formula, symmetry, theory, result
NaPt3O4, No. 223, r2SCAN, "unscreened free-electron (Drude) plasma energy 4.14 eV; solar absorptance of an opaque sample 58 %; visible light transmission (VLT) through a 10 nm film 43 %; mean ε2 over 800–2500 nm (interband only, no Drude term) 7.4"
SrMn2O4, No. 57, r2SCAN+U, formation energy -2.41 eV atom⁻¹